Calculated properties

r2SCAN gives orthorhombic HfNb5Pd2 (Immm) ((100)-plane biaxial strain: +2%) a maximum distance from Pd to its first-shell neighbors of 3.189 Å and an out-of-plane strain ε⊥ for the (100) orientation of -3.060 %.

r2SCAN gives monoclinic PdCu2 (C2/m) (at 2 GPa) a maximum distance from Pd to its first-shell neighbors of 2.753 Å and a relative volume change of -1.141 %.